formula; symmetry; case; theory; remark; result
amorphous SiO2 with 4.1 OH/nm²; -; methoxytrimethylsilane adsorbed, in-plane cell area 1.45 nm²; ωB97M-V//r2SCAN+rVV10; "not checked against measurements; one patch of a glass that a learned potential made; the slab has a lower form"; molecular ΔE_ads (negative for binding) -1.09 eV
amorphous InGaZnO4 with 6.9 OH groups/nm²; -; "C atom (bonded to 3 H and N; one of 8 alike) of intact adsorbed Zr(NMe2)4, adsorbed at an areal density of 0.86/nm²"; PBEsol ΔSCF on r2SCAN+rVV10 geometries; "its lab check passed, but had no case like this; one small patch, and a learned potential made the glass; the surface is metastable, as it has a lower form; at best metastable, as a reacted form is lower"; C 1s core-level binding energy (CLBE, from the surface's pre-adsorption vacuum level, aligned to one measured peak) 290.49 eV
bare Ru(0001); -; "reaction Ru(EtCp)(NC4H4) → C11H12NRu* + H* (by C-H scission; Ru(EtCp)(NC4H4) = (ethylcyclopentadienyl)(pyrrolyl)ruthenium) at a full inhibitor layer of bis(dimethylamino)dimethylsilane (bound by SiMe2(NMe2)2 → SiC6H17N2* + ½ H2; 1.9 per nm²), 1.57 nm² cell"; r2SCAN+rVV10; "not checked against measurements; an unconfirmed saddle"; "E_TS relative to the separated reactants 0.56 eV; barrier height measured from the adsorbed state 1.32 eV; increase in TS energy caused by the inhibitor, relative to the uninhibited surface, each at its best site 4.01 eV"
fluorinated wurtzite ZnO (10-10) surface with an F coverage of 11.9 nm⁻²; -; ligand transfer F* + HBr → Br* + HF, which hands Br to a top Zn atom (originally bonded to 4 F and 1 O), 1.34 nm² slab cell; RPBE//r2SCAN+rVV10; "r2SCAN+rVV10 missed its lab check on barriers; a higher saddle may lie on the way; the saddle covers only a later part of the step; the surface is metastable, as it has a lower form"; "barrier height measured from the adsorbed state 0.32 eV; transition state energy with respect to the separated reactants 0.60 eV; largest cumulative energy rise from any state to a later one on the reaction and desorption pathway 0.60 eV"
Co(EtCp)2 adsorbed on bare Cu(111); -; coverage 0.67 per nm², intact; rev-vdW-DF2; the same calculation in r2SCAN+rVV10 missed its lab check; binding energy to the surface (negative if bound) -1.55 eV
bare W(110) substrate; -; ordered monolayer of the alkyne C8H6 (R-C≡CH → RCC* + ½ H2, R = phenyl), 2-molecule cell, 4.04 molecules/nm²; optB88-vdW on rev-vdW-DF2 geometries; "not checked against measurements; noisy by about 0.05 eV"; substrate workfunction (WF) before SAM deposition 5.07 eV
gas-phase reaction Hf(MeCp)2Me(OMe) + HF → Hf(MeCp)MeF(OMe) + MeCpH; -; -; PBE0-D3(BJ); not checked against measurements; "enthalpy change of the reaction at 298 K -43.5 kJ/mol; reaction entropy change at 298 K, 1 bar 70 J/(mol K)"
reaction in which H2O2 oxidizes the Si-Si bond of the silicon model cluster SiH(SiH3)2-SiH3 in water; -; extra explicit H2O: 3, etchant: 1 mol/L, reaction type: multistep oxidation; LC-ωPBE-D3(BJ)/SMD//B3LYP-D4; this method missed its lab check; "effective activation Gibbs energy at 25 °C (maximum rise above the lowest preceding minimum, reactants included) 152.5 kJ/mol; base-10 logarithm of the per-bond Eyring rate in s⁻¹ at 25 °C and an etchant concentration of 1 mol L⁻¹ -13.9"
stack of monoclinic HfO2(001) between Ti3AlC(001) electrodes; -; int. 1; HSE; "one small model of the interface; run without spin; this method failed its lab check"; conduction band offset between the metal Fermi level and the oxide, E_CBM − E_F 0.85 eV
non-crystalline In–Ga–Zn oxide with [In]:[Ga]:[Zn] = 3:1:2; -; "Ga atom (bonded to 5 O; to 4 O without the defect; 3.25 Å from the defect) at an O vacancy holding one H (charge -1; as H on metal; the missing O was bonded to 2 In and 2 Zn; nearest metals In at 1.3 Å, In at 1.7 Å, In at 2.8 Å, Zn at 3.8 Å and Ga at 3.8 Å)"; r²SCAN; "such values missed their lab check; a learned potential made the glass; metals trap two of the electrons, and in HSE06 such forms are almost never as stable as charge +1"; "⁷¹Ga C_Q -15.5 MHz; EFG asymmetry parameter η 0.24"
rearranged form of bare C54-TiSi2(001), after adsorbing 0.6 H per nm²; -; reaction H(g) → H(surface), 1.57 nm² slab cell; r2SCAN+rVV10; not checked against measurements; average reaction energy from zero to this coverage -2.71 eV
AlN; P63mc; cleavage through a sheet of interstitial H in the (10-10) plane, wurtzite structure, 1.62 H per nm² or 1 per 4 primitive cells of the plane, neutral cell, cut between atomic planes 1.79 Å apart, with Al and N outermost on both sides, with H in the crystal before cleaving; r²SCAN; on a k-mesh that may miss the band edges; calculated energy gap E_g with any defect-induced states included 1.76 eV
Cu2O(100) with 5.6 bridging OH per nm² (a model of copper's native oxide); -; (ethylcyclopentadienyl)(pyrrolyl)ruthenium adsorbed, 1.43 nm² cell, gas at 10 Pa; transition-state theory on optB88-vdW//r2SCAN+rVV10; not checked against measurements; log10(θ) at adsorption-desorption equilibrium for the intact molecule, 250 °C, reactions ignored -3.1
(110)-oriented silicon terminated with one hydrogen per topmost surface atom; -; reaction Si-H* + SiH3Me → Si-SiH2Me* + H2 (SiH3Me = methylsilane), supercell area 1.25 nm², p_gas = 10 Pa; transition-state theory on optB88-vdW//r2SCAN+rVV10; not checked against measurements; base-10 logarithm of the product desorption rate constant in s⁻¹ at 250 °C 11.3
cubic molybdenum; Im-3m; fully relaxed (110)[1-11] shear deformation; RPBE; the same calculation in r2SCAN missed its lab check; theoretical shear strength at the first true-stress peak 15.0 GPa
the gas-phase dissociative electron attachment e⁻ + CH2=CMeCOOMe → CH3OCO⁻ + CH3CCH2; -; parent molecule: methyl methacrylate; CCSD(T)//ωB97X-D3(BJ); not checked against measurements; E_th (thermochemical, 0 K) 3.03 eV
Al-O bond breaking by H3PO4(aq) in Al2O3 modeled as an Al(OH)2(H2O)-OAl(OH)2(H2O) cluster; -; 3 additional explicit water molecules, 1 M etchant, pathway in which the metal first binds the incoming group; PBE0-D3(BJ)/SMD//B3LYP-D4; "this method missed its lab check; includes the metal's uptake of water; the metal may hold too few waters; forms with a further bridge, which can be much lower, were left out"; "G(reactant complex) − G(separated reactants) at 25 °C -20.5 kJ/mol; free energy of the Al–O bond-forming transition state TS1 relative to the isolated reactants at 25 °C -2.8 kJ/mol; Gibbs free energy of the intermediate (bond intact, new non-water ligand on the metal) relative to the separated reactants at 25 °C -63.3 kJ/mol; ΔG‡(TS2) with respect to the separated reactants for Al–O bond scission at 25 °C -17.1 kJ/mol; Gibbs energy ΔG of the post-reactive complex relative to the reactants at infinite separation (25 °C) -50.0 kJ/mol"
In–Hf pair (neutral atoms, isolated); -; most stable electronic state found, E = 0 for the dissociated atoms; scalar-relativistic MP2; not checked against measurements; "interaction energy ΔE_int at 0.45 Å 5429.5 eV; interaction energy ΔE_int at 1 Å 260.5 eV"
6-atom Sb cluster on bare distorted cubic TaN(100); -; most stable structure located, not reacted with the substrate; r2SCAN+rVV10; "this method missed its lab check; the slab's magnetism may be an artefact; a soft, vacancy-free slab, unlike the real crystal"; "binding energy per atom relative to isolated adatoms (positive = bound) 0.51 eV; average binding energy per atom of the supported cluster, free-atom reference (positive = bound) 3.46 eV; fragmentation energy into adsorbed clusters of 4 and 2 atoms 0.21 eV; fragmentation energy into adsorbed clusters of 3 and 3 atoms 0.49 eV"
CH3 adsorbed on Si-terminated IrSi(011) (axes b < a < c) precovered with 3.2 (Cp) per nm²; -; 1.57 nm² cell; optB88-vdW//rev-vdW-DF2; "the same calculation in rev-vdW-DF2 missed its lab check on clean surfaces; the clean surface's cell may differ in width"; ΔE_ads relative to the clean surface (positive = weaker adsorption) 0.35 eV
the reaction HCHO* → CH2* + O* on Ni/Si-terminated NiSi(010) (axes b < a < c); -; -; harmonic transition-state theory on RPBE//rev-vdW-DF2; -; "log10 of the forward rate constant in s⁻¹ at 200 °C -1.6; log10 of the forward rate constant in s⁻¹ at 300 °C 1.0; log10 of the forward rate constant in s⁻¹ at 400 °C 2.8; log₁₀(k_−1/s⁻¹), reverse step, per site with θ = 1 for each reacting adsorbate, T = 300 °C -7.7; log10 of the fraction of gas-phase collisions with the surface that lead to reaction at 300 °C -2.1"
Zr-substituted β-Ga2O3 (C2/m, Zr on Ga sites, Zr/(Zr+Ga) = 4.17 at.%, 1.6×10²¹ cm⁻³); -; uncharged dopants in a regular array, each next to 6 oxygen atoms, r2SCAN lattice as before doping, mirror-only site symmetry, SOC ignored; HSE06 on r2SCAN geometries; not checked against measurements; E_F − E_CBM of the pure host at equal electron concentration with a homogeneous compensating background charge 1.434 eV
gaseous NBr; -; name: nitrogen monobromide; ωB97M-V//ωB97X-D3(BJ); not checked against measurements; "adiabatic ionisation energy 10.47 eV; E(neutral) − E(anion) with both at the neutral equilibrium geometry 0.74 eV; adiabatic electron affinity (anion is a weakly bound complex of fragments) 1.25 eV"
(001)-oriented polar orthorhombic Hf0.5Zr0.5O2 (space group Pca2_1) between short-circuited titanium-terminated TiN(111) electrodes; -; 8 cation planes thick, ordered alloy, rock-salt TiN strained to fit the film, abrupt single-domain model, polarization counted from cubic fluorite, with Ti in place of all the outermost cations at its top interface; r2SCAN+rVV10; "not checked against measurements; sensitive to spin"; polarisation-induced change in mean electron barrier Δφ_n (both interfaces, up state minus down state) -0.11 eV
gas-phase reaction Mn(MeCp)(CO)3 → Mn(CO)3 + MeCp; -; -; a collision-limit estimate on ωB97M(2)//PBE0-D3(BJ); "not checked against measurements; far from the other functionals; a ground state's spin is unsure"; "upper bound on log10(k∞/s⁻¹) at 200 °C -48.2; upper bound on log10(k∞/s⁻¹) at 300 °C -35.9; upper bound on log10(k∞/s⁻¹) at 400 °C -27.2"
Σ11 (995)/(-3 -3 13)[1-10] asymmetric tilt grain boundary in fcc Rh; -; -; PBEsol + Landauer transport; "the same calculation in r2SCAN missed its lab check; a lower structure may exist; may depend on the cell's size"; "area-specific resistance 0.365 fΩ m²; electron reflection coefficient R (mean), (995) side incidence 44.1 %; electron reflection coefficient R (mean), (-3 -3 13) side incidence 47.0 %; Landauer conductance per unit cross-sectional area 1.250 ×10¹⁵ S/m²"
a free-standing (011) film of 8 cation layers cut from polar orthorhombic (Pca21) ZrO2; -; polar axis c, with 1 × (O replaced by 2 F) on each face per 38 Å² cell, faces named by its polarization as cut; r2SCAN+rVV10; "not checked against measurements; the film left that phase as it relaxed, and what it became depends on the search"; "Δd_1,2/d_bulk (cation layers counted from the positive-polarization face) -16.9 %; Δd_2,3/d_bulk (cation layers counted from the positive-polarization face) 10.3 %; Δd_3,4/d_bulk (cation layers counted from the positive-polarization face) -4.0 %; Δd_4,5/d_bulk (cation layers counted from the positive-polarization face) 7.6 %; Δd_5,6/d_bulk (cation layers counted from the positive-polarization face) -3.9 %; Δd_6,7/d_bulk (cation layers counted from the positive-polarization face) 10.7 %"
interstitial B at the coincidence interface of Al-terminated θ-CuAl2(001) with TiN(001); -; one solute atom per 0.72 nm², matched at 1:4 surface cells, rotated by 0°, TiN strained by 0.3% and 0.3%; r²SCAN; "this method missed its lab check; an idealized interface, with no sites tried inside the TiN"; "ΔW_sep per solute atom (Rice-Wang), solute on the TiN fracture surface, negative for embrittlement 0.85 eV; solute-induced change in the work of separation per unit area, with the solute left on the TiN fracture surface 0.19 J/m^2"
single Sb atom on freestanding pristine monolayer NbS2 in the 1H phase; -; -; r2SCAN+rVV10 on rev-vdW-DF2 geometries; "this method missed its lab check; noisy, as this method makes the sheet falsely magnetic"; "E_bind at the most favourable binding site, free-atom reference, positive when bound 2.29 eV; saddle-point energy for permeation relative to the free atom 3.06 eV"
aqueous cleavage of the P-O bond of [P(O)(OH)2-OP(O)2(OH)]⁻ by water; -; 3 additional explicit water molecules, pure water, direct pathway without an adduct; ωB97M-V/C-PCM//B3LYP-D4; this method missed its lab check; "effective activation Gibbs energy at 25 °C (maximum rise above the lowest preceding minimum, reactants included) 130.4 kJ/mol; log10 of the pseudo-first-order Eyring rate constant per bond in s⁻¹ at 25 °C in pure water -10.1"
gas-phase dissociative ionization e⁻ + Si2Me6 → SiMe3⁺ + SiMe3 + 2 e⁻; -; -; PBE0-D3(BJ)//ωB97X-D3(BJ); not checked against measurements; E_th (thermochemical, 0 K) 9.52 eV
gaseous MnBr(CO)4; -; name: bromotetracarbonylmanganese; binary-encounter-Bethe (BEB) theory on Hartree-Fock orbitals with an ωB97M-V threshold; "not checked against measurements; its ionization threshold is unsure; Hartree-Fock's electronic state may differ from DFT's"; "rate coefficient for ionization by electron impact (Maxwell–Boltzmann distribution, k_BT_e = 2 eV) 4.2e-16 m³/s; rate coefficient for ionization by electron impact (Maxwell–Boltzmann distribution, k_BT_e = 3 eV) 3e-15 m³/s; rate coefficient for ionization by electron impact (Maxwell–Boltzmann distribution, k_BT_e = 5 eV) 1.8e-14 m³/s; rate coefficient for ionization by electron impact (Maxwell–Boltzmann distribution, k_BT_e = 10 eV) 9.8e-14 m³/s"